First-principles data

Formula & Method & Remark & Result \\
\hline
ZnTe(001)–Er3Si5 interface & r2SCAN with HSE06 band edges & this method failed a lab check: a barrier's change between two contacts on one III–V crystal; this method failed a lab check: a barrier's change between two nitrides or other such compounds on Si or Ge; 4f levels left out & n-SBH 0.807 eV; p-SBH 1.15 eV \\
tetragonal ZrSiS(001)/orthorhombic AlGaN2(010) [wurtzite (10-10)] interface & r2SCAN+rVV10 with HSE06 band edges & this method failed a lab check: a barrier's change between two metals on one substrate & n-SBH 1.91 eV; p-SBH 2.47 eV \\
hexagonal TaB2(10-11)/antifluorite Li2O(111) interface & r2SCAN+rVV10 with HSE06 band edges & this method failed a lab check: a barrier's change between two metals on one substrate & n-SBH 3.30 eV; p-SBH 3.37 eV \\
cubic Nb3Pt(100)/chalcopyrite MgGeP2(001) interface & r2SCAN+rVV10 with HSE06 band edges & this method failed a lab check: a barrier's change between two metals on one substrate & n-SBH 0.698 eV; p-SBH 1.39 eV \\
monoclinic TaSe3(001)/ilmenite-type CaSnO3(0001) interface & r2SCAN+rVV10 with HSE06 band edges & this method failed a lab check: a barrier's change between two metals on one substrate & n-SBH 3.84 eV; p-SBH 0.968 eV \\
1T'-MoTe2(001)/cubic CsHgF3(110) interface & r2SCAN+rVV10 with HSE06 band edges & this method failed a lab check: a barrier's change between two metals on one substrate & n-SBH 0.157 eV; p-SBH 2.17 eV \\
Fe(110) on SrO-ended SrTiO3(001) (cubic perovskite structure) & r2SCAN+rVV10 with HSE06 band edges & - & n-SBH 0.288 eV \\
Co(0001) on Li2O(110) (antifluorite structure) & r2SCAN+rVV10 with HSE06 band edges & - & n-SBH 3.39 eV \\
cubic ScSe(100)/orthorhombic TiP2S6(100) interface & r2SCAN+rVV10 with HSE06 band edges & this method failed a lab check: a barrier's change between two metals on one substrate & n-SBH 0.459 eV; p-SBH 1.87 eV \\
InGaAs2(001)–Pb interface & r2SCAN with HSE06 band edges & this method failed a lab check: a barrier's change between two contacts on one III–V crystal; this method failed a lab check: a barrier's change between two nitrides or other such compounds on Si or Ge & n-SBH 0.122 eV; p-SBH 0.397 eV \\
hexagonal Sr(10-11)/tetragonal AlInP2(100) [zincblende (110)] interface & r2SCAN+rVV10 with HSE06 band edges & this method failed a lab check: a barrier's change between two metals on one substrate & n-SBH 1.40 eV; p-SBH 0.791 eV \\
Pm-3m LaPd3(111) on R-3m Sr3P2O8(0001) & r2SCAN+rVV10 with HSE06 band edges & this method failed a lab check: a barrier's change between two metals on one substrate & n-SBH 3.97 eV; p-SBH 3.57 eV \\
hexagonal Mg(10-10)/hexagonal ZnO(10-10) interface & r2SCAN+rVV10 with HSE06 band edges & this method failed a lab check: a barrier's change between two metals on one substrate & n-SBH 0.140 eV; p-SBH 2.38 eV \\
orthorhombic CaAg(001)/cubic Mg2Ge(110) interface, coincidence cell 3 & r2SCAN+rVV10 with HSE06 band edges & this method failed a lab check: a barrier's change between two metals on one substrate & n-SBH 0.101 eV; p-SBH 0.321 eV \\
cubic SrMg(100)/wurtz-stannite Cu2CdSiS4(010) interface & r2SCAN+rVV10 with HSE06 band edges & this method failed a lab check: a barrier's change between two metals on one substrate & n-SBH 0.369 eV; p-SBH 1.99 eV \\
tetragonal Ba2Nb5O9(001)/monoclinic AlNbO4(001) interface & r2SCAN+rVV10 with HSE06 band edges & this method failed a lab check: a barrier's change between two metals on one substrate & n-SBH 0.314 eV; p-SBH 4.80 eV \\